Within GGA-PBE, tetragonal Ba<sub>2</sub>TiNbO<sub>6</sub> [P4/mmm] is found to have a calculated density of 6.231 g/cm3, a mean nearest-neighbour distance of 2.197 angstrom, a unit-cell parameter a of 4.083 angstrom, a unit-cell parameter c of 8.177 angstrom and an average Ba-site bond length (12 nearest neighbors) of 2.889 angstrom.